Calculated properties

With r2SCAN+U, we obtain for Ba₄CeMn₃P₈O₃₂ (C2/m, no. 12) a bulk modulus of 66 GPa.
Calculations on YGeBO₅ (C2/c, no. 15) with TASK yield a theoretical E_gap of 6.10 eV.
With r2SCAN+rVV10, we obtain for Te24O49 (P1) a mass per unit volume of 5.75 g/cm3, a signed distance to the hull of all other phases (positive above) of 41 meV per atom and a cohesive energy (E_coh) of 3.80 eV per atom.
Calculations on Pt₂Te (P6₃/mmc, no. 194) with r²SCAN yield a ΔEf of -0.19 eV per atom.